DFT results

When an isolated system of one neutral titanium atom and one neutral osmium atom (lowest state identified, atoms colliding head-on, vs. initial relative kinetic energy) is calculated with scalar-relativistic PBE0 (remark: not checked against measurements), the distance of closest approach at 300 eV is 0.841 Å, the distance of closest approach at 1000 eV is 0.628 Å and the distance of closest approach at 3000 eV is 0.4496 Å. When an isolated system of one neutral sulfur atom and one neutral zinc atom (lowest state identified, atoms colliding head-on, vs. initial relative kinetic energy) is calculated with scalar-relativistic ωB97M-V (remark: not checked against measurements), the distance of closest approach at 1 eV is 1.655 Å, the distance of closest approach at 3 eV is 1.563 Å, the distance of closest approach at 10 eV is 1.388 Å, the distance of closest approach at 30 eV is 1.169 Å, the distance of closest approach at 100 eV is 0.903 Å and the distance of closest approach at 300 eV is 0.693 Å. When an isolated system of one neutral sodium atom and one neutral niobium atom (lowest state identified, atoms colliding head-on, vs. initial relative kinetic energy) is calculated with scalar-relativistic ωB97M-V (remark: not checked against measurements), the distance of closest approach at 1 eV is 2.092 Å, the distance of closest approach at 3 eV is 1.851 Å, the distance of closest approach at 10 eV is 1.530 Å, the distance of closest approach at 30 eV is 1.260 Å, the distance of closest approach at 100 eV is 0.948 Å and the distance of closest approach at 300 eV is 0.698 Å. When an isolated system of one neutral cadmium atom and one neutral iodine atom (lowest state identified, atoms colliding head-on, vs. initial relative kinetic energy) is calculated with scalar-relativistic LDA (remark: not checked against measurements), the distance of closest approach at 1000 eV is 0.729 Å and the distance of closest approach at 3000 eV is 0.526 Å.